First-principles data

the study of a defect (r2SCAN, against HSE06's band edges) gives a Co_Fe center in marcasite iron ditelluride (Pnnm) a defect formation energy E_f (EF at midgap, most favorable chemical potentials) of 0.22 eV. the study of a defect (r2SCAN, against HSE06's band edges) predicts that a Cuᵢ center in ordered BeSn₀.₅Si₀.₅P₂ (I4̄) has a defect formation energy E_f (EF at midgap, most favorable chemical potentials) of 1.51 eV and an interstitial formation energy at mid-gap (elemental reference) of 1.51 eV. the study of a defect (r2SCAN+rVV10, against HSE06's band edges) predicts that a Ge_P center in anti-bixbyite magnesium phosphide has a defect formation energy E_f (EF at midgap, most favorable chemical potentials) of 1.45 eV. the study of a defect (r2SCAN+rVV10, against HSE06's band edges, with one trapped carrier's self-interaction removed) predicts that a B_Ge center in β-germanium disulfide (P2₁/c) has a defect formation energy E_f (EF at midgap, most favorable chemical potentials) of 0.52 eV.